Formula	Symmetry	Case	Functional	Remark	Calculated VBM–CBM gap [eV]	measured
Ag6CuNiIn4	Cm	-	vdW-DF3-opt2	-	0.00	-
zinc-blende indium(III) phosphide	-	sheared by +2.4% between the [110] and [001] axes	WC	-	0.46	unstrained InP (zincblende, F-43m): band gap 1.34 eV (300 K, direct)
Zn2PbO4	Fd-3m	-	WC	-	0.00	-
B19 PtV	Pmma, orthorhombic	[010] axis strained uniaxially by -0.8%	r2SCAN+SOC	-	0.00	-
hexagonal titanium(II) sulfide (TiS)	P-6m2, hexagonal	-	TPSS	-	0.00	-
hexagonal AlC2Hf4Te	P-6m2, hexagonal	-	hybrid DFT (HSE06)	-	0.00	-
rhombohedral AuBiS2	R-3m, rhombohedral	+1.5% biaxial strain parallel to (0001)	QSGW	-	1.48	-
trigonal ordered In0.25Al0.75N	P3m1, trigonal	P = 4 GPa	MS2	-	1.57	-
orthorhombic ordered Mg0.5Cd0.5O	Pmmn, orthorhombic	-	HSEsol	-	2.41	-
anatase titania	I41/amd, tetragonal	-	hybrid DFT (HSE06)	-	3.57	band gap 3.2 eV (anatase, bulk)
cubic aurous sulfide (Au2S)	Pn-3m, cubic	-	hybrid DFT (HSE06)	-	3.01	-
Ti3Mo2WB6	C2	-	MS0	-	0.00	-
Ga4Te3Se	Pm	-	rVV10	doubtful: the gap is so narrow that the bands may be crossed or inverted	0.11	-
tetragonal BeGeOs	I4mm, tetragonal	-	hybrid DFT (HSE06)	-	1.01	-
cubic Mn3Pb	Fm-3m, cubic	-	vdW-DF-cx	not the ground state	0.00	-
monoclinic Ba3LaO4	C2/m, monoclinic	(001) plane strained biaxially by -4.5%, remaining dimensions unchanged	hybrid DFT (HSE06)	-	0.00	-